DFT results

## the reaction HCOOH* → HCOO* + H* on Rh(111) precovered with 2.5 Me-amd per nm², 1.57 nm² cell, Me-amd: N,N'-dimethylacetamidinate
optB88-vdW//rev-vdW-DF2 results
remark: the same calculation in rev-vdW-DF2 missed its lab check on clean surfaces' barriers; any barrier to entering the layer is left out
transition-state energy referenced to the vapour-phase reactant: -0.55 eV

## In(OH)F(H<sub>2</sub>O)-NHIn(OH)<sub>2</sub>(H<sub>2</sub>O) cluster model of InN at the second transition state of In–N cleavage by HF(aq) with H<sub>3</sub>O⁺(aq), 3 further explicit waters, etchant at 1 mol/L, its parts already together, a path on which the metal first binds the new group; at this point: In-O forms, In-N breaks and H transfer
ωB97M-V/SMD//B3LYP-D4 results
In–N(leaving group) Wiberg bond index: 0.15
central In atomic charge (IAO): 1.61 e
leaving-nitrogen IAO charge: -1.02 e
bond order (Wiberg) of the nascent In–O bond: 0.24